Simulation summary

r2SCAN (on a learned potential's structures, which DFT didn't relax again where its forces were small, with any size correction from that potential's own relaxations) gives Sc3Ga5O12 in Ia-3d a migration barrier for interstitial Cu along the easiest path of 0.605 eV. r2SCAN (on a learned potential's structures, which DFT didn't relax again where its forces were small, with any size correction from that potential's own relaxations) predicts that Pr2Sn2O7 in Fd-3m (ion: Cu, by: interstitial, directions: 1) has a migration barrier for interstitial Cu along the easiest path of 1.671 eV. r2SCAN (on a learned potential's structures, which DFT didn't relax again where its forces were small, with any size correction from that potential's own relaxations) gives zircon VLuO₄ a migration barrier for interstitial Cu along the easiest path of 0.109 eV.